formula, space group, case, functional, result
ZrNbC2, P-3m1, spin-orbit: if heavy, DFT-r2SCAN, "Allen-Dynes logarithmic average frequency ω_ln (r2SCAN, any SOC correction included) 23.4 meV; intrinsic London penetration depth from r²SCAN, with any correction for spin-orbit coupling 65 nm; intrinsic coherence length ξ_0 (r²SCAN, SOC-corrected where applicable) 47 nm; spread of the SC gap Δ(k) over the FS (r2SCAN, incl. any SOC correction) 68 %; r2SCAN λ⟨ω²⟩ with spin-orbit correction where applied 1059 meV²"
KVCl6, C2/c, -, r²SCAN+rVV10, net spin moment 0.00 Bohr magnetons per atom